Calculated properties

crystal  symmetry  system  functional  remark  highest-frequency Γ mode without LO–TO splitting [1/cm]
Hf2SnPtSe8  #10  -1.2% [100] uniaxial strain  rVV10  without LO-TO splitting  221
NiPt2Au9  #12  -  r2SCAN  without LO-TO splitting  176
Li2TlInI4  #10  -  r2SCAN  without LO-TO splitting  198
SnBr2  C2/m  +1.5% uniaxial strain along [100], other dimensions held  LDA  without LO-TO splitting  160
Ca2BN2Cl  #166  -  PBEsol  without LO-TO splitting  1762
K2CaZrS4  #10  -  BEEF-vdW  without LO-TO splitting  298
α-NaFeO2-type SrHfN2  -  -  PBEsol  without LO-TO splitting  601
Pt6CdAg3  #6  (010) biaxial strain, ε_∥ = +2.25%, ε_⊥ = 0  PBEsol  without LO-TO splitting  190
ZrSnS2Te2  #156  -  rVV10  without LO-TO splitting  282
BaHOBr  #186  in the SrHOBr lattice  HSEsol+SOC  without LO-TO splitting  3792
Al3As2Sb  #156  -  PBEsol  without LO-TO splitting  368
IrCuAl2  #225  -  LDA  without LO-TO splitting  326